| compound | symmetry | case | theory | remark | result |
|---|---|---|---|---|---|
| Li3IrO4 | P-1 | neutral Vac_O (next to 1 Ir and 5 Li), pure-element reservoirs, 32-atom supercell | SevenNet-0 (machine-learned potential) | - | formation energy 2.15 eV |
| YTi2Co2 | I4/mmm | (100) surface, film thickness 12.3 Å | HSE06 | - | calculated band gap 0.00 eV |
| Cr2Rh3Zn | P4/mmm | (101) surface, film thickness 11.3 Å | PBEsol | doubtful | surface energy 2.23 J/m² |
| La3RhIn3Si2 | P31m | - | HSE06 | - | density of states within about 0.4 eV of the Fermi level 0.285 states/eV per atom |